Calculated properties

Calculations on CdAg4Sc5 (P4/mmm) (at the lattice parameters of Sc5Ag4In) with r²SCAN-L yield an electronic density of states near the Fermi level (within about 0.2 eV) of 0.860 states/eV per atom.
Calculations on VWSSe3 (P3m1) with LDA (VWN) yield an electronic density of states near the Fermi level (within about 0.2 eV) of 0.543 states/eV per atom.
With optPBE-vdW, we obtain for Sn4Ag2Pd (C2/m) an electronic density of states near the Fermi level (within about 0.2 eV) of 0.417 states/eV per atom.
Calculations on CsCl-type PdMn with PBEsol+SOC (remark: not the ground state) yield an electronic density of states near the Fermi level (within about 0.2 eV) of 0.580 states/eV per atom, a maximum site-projected spin moment of 3.868 Bohr magnetons and a largest absolute orbital contribution to an atom's magnetic moment of 0.028 Bohr magnetons. Experimentally, PdMn (CuAuI type, P4/mmm) has an ordered moment of 4.4 μB (for Mn, 298 K, neutron diffraction).
With DFT-HSE06, we obtain for HgNi2Sc3 (P4/mmm) an electronic density of states near the Fermi level (within about 0.2 eV) of 0.532 states/eV per atom.
Calculations on Cu4Pt5Mo (P4/mmm) (+1% equibiaxial strain in (001)) with DFT-r2SCAN yield an electronic density of states near the Fermi level (within about 0.2 eV) of 0.708 states/eV per atom, a strain energy of 1.780 meV atom⁻¹ and an average in-plane normal stress (+ tensile, − compressive) of 1.937 GPa.
With DFT-PBEsol, we obtain for CaSb2RuO6 (R3) (-4.5% axial strain along [0001] at fixed cross-section) an electronic density of states near the Fermi level (within about 0.2 eV) of 0.454 states/eV per atom, a spin polarisation of the electronic states near the Fermi level of -73.85 %, a maximum site-projected spin moment of 1.069 Bohr magnetons, a strain energy of 4.690 meV atom⁻¹ and a uniaxial stress (tension positive) of -2.593 GPa.
Calculations on Ca4N4ClF (C2) with SCAN+rVV10 yield an electronic density of states near the Fermi level (within about 0.2 eV) of 0.305 states/eV per atom.
With WC, we obtain for Ag3W5 (C2/m) an electronic density of states near the Fermi level (within about 0.2 eV) of 0.735 states/eV per atom.
Calculations on W3Ti2Ta3 (Immm) (+1.6% axial strain along [001] at fixed cross-section) with OFR2 yield an electronic density of states near the Fermi level (within about 0.2 eV) of 1.043 states/eV per atom.
Calculations on CrCu2GeSe4 (I-42m) (at the lattice parameters of Cu2CrSiSe4) with DFT-r2SCAN yield an electronic density of states near the Fermi level (within about 0.2 eV) of 0.233 states/eV per atom, a spin polarisation of the electronic states near the Fermi level of 100 % and a maximum site-projected spin moment of 3.784 Bohr magnetons.
With DFT-PBEsol, we obtain for Ta2IrO6 (P-3m1) (on the lattice of Ru2IrO6) an electronic density of states near the Fermi level (within about 0.2 eV) of 0.581 states/eV per atom.
With DFT-r2SCAN, we obtain for UAsTe (P4/nmm) (ε_biax = +4.5% in the (001) plane, all other strains zero) an electronic density of states near the Fermi level (within about 0.2 eV) of 1.152 states/eV per atom, a spin polarisation of the electronic states near the Fermi level of 83.09 %, a maximum site-projected spin moment of 2.496 Bohr magnetons, a strain energy of 51.10 meV atom⁻¹ and an average in-plane normal stress (+ tensile, − compressive) of 6.255 GPa. Experiment gives unstrained UAsTe (UGeTe type, I4/mmm) an ordered moment of 1.6 μB (for U).
With DFT-PBEsol, we obtain for TiPd2Ag4 (C2/m) (-1% uniaxial strain along [010]) an electronic density of states near the Fermi level (within about 0.2 eV) of 0.475 states/eV per atom, a strain energy of 0.202 meV atom⁻¹ and a uniaxial stress (tension positive) of -0.402 GPa.
Calculations on Sc4O3 (I4/mmm) with DFT-PBEsol yield an electronic density of states near the Fermi level (within about 0.2 eV) of 0.644 states/eV per atom.
Calculations on ZrTiPd2Cu2Al2 (P-4m2) (+0.75% uniaxial strain along [001]) with r²SCAN-L yield an electronic density of states near the Fermi level (within about 0.2 eV) of 0.467 states/eV per atom, a strain energy of 0.271 meV atom⁻¹ and a uniaxial stress (tension positive) of 0.444 GPa.
Calculations on RhRb3O4 (I4/mmm) (uniaxially strained by -2% along [100]) with v2-sregTM yield an electronic density of states near the Fermi level (within about 0.2 eV) of 0.334 states/eV per atom, a spin polarisation of the electronic states near the Fermi level of 99.44 % and a maximum site-projected spin moment of 0.913 Bohr magnetons.
Calculations on LaZn4 (Cmcm) (+3.6% shear strain between [001] and [100]) with DFT-r2SCAN yield an electronic density of states near the Fermi level (within about 0.2 eV) of 0.545 states/eV per atom, a strain energy of 4.291 meV atom⁻¹ and a shear stress of 1.915 GPa.
Calculations on Sb2Ga2S3Te3 (R3m) with rev-vdW-DF2 yield an electronic density of states near the Fermi level (within about 0.2 eV) of 0.130 states/eV per atom.
Calculations on LiCo2Zr2 (Immm) with DFT-r2SCAN (remark: doubtful: the average over energy may be far from the value at the Fermi level itself, and can even change the other way) yield an electronic density of states near the Fermi level (within about 0.2 eV) of 0.766 states/eV per atom.
Calculations on W2Ni2Si3Ge (P4mm) with DFT-r2SCAN yield an electronic density of states near the Fermi level (within about 0.2 eV) of 0.681 states/eV per atom.
With LAK, we obtain for La2Pt3ZnSn4 (P-4m2) an electronic density of states near the Fermi level (within about 0.2 eV) of 0.357 states/eV per atom.
With AM05, we obtain for Zr2FeAu (Pmc21) an electronic density of states near the Fermi level (within about 0.2 eV) of 0.928 states/eV per atom.
With optB86b-vdW, we obtain for Sn2Rh (I4/mcm) (+2% equibiaxial strain in (110)) an electronic density of states near the Fermi level (within about 0.2 eV) of 0.426 states/eV per atom.